DFT results

According to PBEsol, Sr4Se3S (Pm-3m) has a speed of sound (longitudinal, polycrystalline) of 4.455 km/s, a polycrystalline shear wave velocity of 2.624 km/s and a Debye characteristic temperature from elastic data of 281.5 K.
At the LDA level, Sn5GeC6 (P31m, #157) shows a speed of sound (longitudinal, polycrystalline) of 6.605 km/s, a polycrystalline shear wave velocity of 4.047 km/s and a Debye characteristic temperature from elastic data of 545.1 K.
At the GFN1-xTB (tight binding) level, zinc-blende GaP (F-43m) shows a speed of sound (longitudinal, polycrystalline) of 5.650 km/s, a polycrystalline shear wave velocity of 3.156 km/s and a Debye characteristic temperature from elastic data of 370.3 K. As measured, GaP (F-43m) has a longitudinal speed of sound of 6.33 km/s, a transverse speed of sound of 3.75 km/s and a Debye temperature of 446 K (sphalerite).
According to GFN1-xTB (tight binding), alpha-tin (Fd-3m, #227) has a speed of sound (longitudinal, polycrystalline) of 3.794 km/s, a polycrystalline shear wave velocity of 1.757 km/s and a Debye characteristic temperature from elastic data of 181.1 K. Experiment gives it a Debye temperature of 210 K (gray). Experiment gives Sn (I41/amd) a longitudinal speed of sound of 3.32 km/s (293 K, isotropic solid) and a transverse speed of sound of 1.67 km/s (293 K, isotropic solid).